We ran r2SCAN molecular dynamics on the recoil ejection of SiH from the surface of Si(100)-(2×1), with one NH2 and one H on each dimer, and every NH2 on the same side of the row (kick along the outward normal to the group SiH as a whole, which has 3 Si-Si bonds to the surface and whose Si lies 2.28 Å below the highest atom, 1.18 nm² cell at 0 K) (remark: not checked against measurements) and found that its outward translational energy of desorbed SiH (estimated, 9.659 eV recoil) is 0.28 eV and its outward translational energy of desorbed SiH (estimated, 10.15 eV recoil) is 1.54 eV.